NH$_{3}$ adsorbed on Rh(211), surface cell area 1.07 nm² by optB88-vdW//rev-vdW-DF2 (remark: at best metastable in rev-vdW-DF2) → mean adsorption energy per adsorbate (negative if bound) (8.4 per nm²) -0.64 eV, mean adsorption energy per adsorbate (negative if bound) (9.4 per nm²) -0.54 eV